With r²SCAN, we obtain for H trapped at a vacancy of Os in OsAl (Pm-3m) (H with 1 Os and 4 Al neighbors) a vibrational energy ħω of H in the fixed host (lowest of three modes) of 85 meV, a vibrational energy ħω of H in the fixed host (middle of three modes) of 85 meV and a vibrational energy ħω of H in the fixed host (highest of three modes) of 231 meV.

With r²SCAN, we obtain for germanium diffusing interstitially in 4H-SiC (P63mc) (path: the lowest for long-range travel within one plane, charge 0) (remark: a rival form or path lies close; not checked against measurements) a lowest principal value of the saddle's elastic dipole less the ground state's orientation average (positive if it expands the crystal) of -21.0 eV, a middle principal value of the saddle's elastic dipole less the ground state's orientation average (positive if it expands the crystal) of -0.8 eV and a highest principal value of the saddle's elastic dipole less the ground state's orientation average (positive if it expands the crystal) of 5.7 eV.

Calculations on a Li_Hf center in monoclinic HfO2 (q = -2, S = 1/2, approximately C1 symmetry) with PBEsol on HSE06 geometries (remark: this charge is never the stable one) yield a net spin on all the Hf atoms of -0.03 electrons, a net spin on all the Li atoms of 0.00 electrons and a net spin on all the O atoms of 1.03 electrons.

Calculations on an In atom (bonded to 5 O at 2.07 to 2.20 Å) in amorphous mixed oxide of indium, gallium and zinc in the atomic proportions 2:1:2 (pristine, quenched model 4) with LAK on r2SCAN geometries (remark: such values missed their lab check, which had only other elements; a learned potential made the glass) yield a quadrupole coupling C_Q of ¹¹⁵In of -135 MHz.

With r2SCAN+rVV10, we obtain for one Ti adatom on free-standing monolayer 1H-MoS2 with one Mo replaced by Nb (remark: this method missed its lab check) a binding energy (at its deepest site, against the free atom, positive if bound) of 4.09 eV, an energy relative to the free atom (at the transition state for passing through) of -0.69 eV, an energy relative to bulk Ti (at its deepest site) of 0.79 eV, an energy relative to bulk Ti (at the transition state for passing through) of 4.18 eV, an energy relative to an adatom on the pristine sheet (at its deepest site) of -1.65 eV and an energy relative to an adatom on the pristine sheet (at the transition state for passing through) of 1.75 eV.

Calculations on the aqueous conversion of [Ru(NO3)(OH)(H2O)4] (octahedral, singlet, ligand bound by 1 O) to [Ru(NO3)(OH)(H2O)3] (octahedral, singlet, ligand bound by 2 O) (balanced by liquid water; ligand, in any protonation state: nitrate) with LC-ωPBE-D3(BJ)/SMD//B3LYP-D4 with no outer waters (remark: not checked against measurements) yield a standard Gibbs energy change at 25 °C of 8.4 kJ/mol.

With r2SCAN+rVV10//rev-vdW-DF2, we obtain for Pt(CH2)(CH3)(ads) → Pt(CH3)(ads) + CH2(ads) on Pt(111) (remark: this method puts whole depositions too far uphill) a reaction energy (each species adsorbed separately) of 0.35 eV.

With r2SCAN+rVV10, we obtain for an antipolar o-ZrO2 (201) film (Pbca, freestanding, 8 cation layers thick) (Miller indices referred to a 10.1 × 5.3 × 5.1 Å cell, 3 H2O adsorbed per 75 Å² surface cell on each side) (remark: not checked against measurements; sensitive to the arrangement of H; the k-mesh can miss a band edge) an ionisation energy (mean of both faces) of 6.71 eV, an electron affinity (mean of both faces) of 2.41 eV and a calculated band gap (counting any surface states) of 4.3 eV.

Calculations on an O atom (bonded to 2 In and 1 Ga; 2.99 Å from the defect) at an O vacancy holding one H (charge +1; as H on metal; the missing O was bonded to 2 In and 1 Zn; nearest metals Zn at 1.9 Å, In at 2.1 Å, In at 2.3 Å, Ga at 3.2 Å and Ga at 3.3 Å) in melt-quenched amorphous InGaZnO4 (quench rate 270 K/ps) with LAK on r2SCAN geometries (remark: such values missed their lab check; a learned potential made the glass) yield a quadrupole coupling C_Q of ¹⁷O of 4.91 MHz.

With HSE, we obtain for a vacancy of Si next to interstitial H in zinc-blende SiGe (F-43m) (an ordered alloy, charge -2, spin 1/2, about Cs symmetry, nucleus: H with 1 Ge at 1.54 Å, part of the defect, 2.69 Å from the atom with the most spin) a principal ¹H hyperfine value (smallest in size) of 0.75 MHz, a principal ¹H hyperfine value (middle in size) of 1.10 MHz and a principal ¹H hyperfine value (largest in size) of -4.51 MHz.

Calculations on interstitial Ru in amorphous HfSiO4 (q = +1, EF = Eg/2 above the VBM, average of the lowest-energy sites of all cells) with r²SCAN (remark: not checked against measurements; a learned potential made the glass) yield a solution energy (against bulk Ru) of 3.15 eV and a solution energy (against a free Ru atom) of -3.12 eV.

Calculations on a Cl atom (bonded to Al) of intact adsorbed AlCl3 on clean Mo(110) surface (areal coverage of 0.89 per square nanometer) with r2SCAN ΔSCF on r2SCAN+rVV10 geometries (remark: not checked against measurements; at best metastable, as a reacted form is lower; a charge-transfer final state, so the main line may lie higher) yield a core-level Cl 2p3/2 binding-energy shift (relative to Cl bonded to Al in gaseous AlCl3, after adding the adsorbate-free surface's work function) of -3.12 eV and a final-state (screening) part of the Cl 2p3/2 shift (relative to Cl bonded to Al in gaseous AlCl3, after adding the adsorbate-free surface's work function) of -2.06 eV.

With r2SCAN+rVV10, we obtain for a 5-layer stack of MoS2 in AbA BaB AcA CaC AcA stacking (sites labeled bottom to top, uppercase for anions and lowercase for cations) a spacing between the facing atomic planes of layers 1 and 2 (from the bottom) of 3.117 Å, a spacing between the facing atomic planes of layers 2 and 3 (from the bottom) of 3.088 Å, a spacing between the facing atomic planes of layers 3 and 4 (from the bottom) of 3.107 Å and a spacing between the facing atomic planes of layers 4 and 5 (from the bottom) of 3.116 Å.

With r2SCAN+rVV10, we obtain for the band of the symmetric N-H stretch of weakly hydrogen-bonded NH2 bonded to Si (2 modes per cell) at the reacting site before the step N-H* + SiMe3Cl → N-SiMe3* + HCl on β-Si3N4(0001) surface terminated with 6.0 NH2 and 6.0 NH per nm² (simulation cell of 1.5 nm²) a mean length of the stretching bonds of 1.011 Å, a Cartesian force constant between the bond's two atoms (along the bond) of 41.8 eV/Å² and a hydrogen-bond length from H to N of 2.24 Å.

Calculations on an In atom (bonded to 6 O; 4.00 Å from the defect) at an O vacancy (charge 0; the missing O was bonded to 3 In and 1 Ga; nearest metals In at 2.1 Å, In at 2.1 Å, Ga at 2.2 Å, In at 2.4 Å and In at 2.6 Å) in amorphous mixed oxide of indium, gallium and zinc in the atomic proportions 3:1:1 with LAK on r2SCAN geometries (remark: such values missed their lab check, which had only other elements; a learned potential made the glass; it may ionize in a larger cell) yield a quadrupole coupling C_Q of ¹¹⁵In of 254 MHz.

With HSE, we obtain for interstitial C in wurtzite AlN (P63mc) (charge 0, spin 1, about Cs symmetry, nucleus: Al with 4 N at 1.87 to 1.90 Å, 4.59 Å from the atom with the most spin, mean of 2 alike) (remark: the ground state is unsure; the isotropic part lacks core polarization) an isotropic ²⁷Al hyperfine coupling a of 5.33 MHz and an axial ²⁷Al hyperfine coupling b (A∥ = a + 2b) of 0.45 MHz.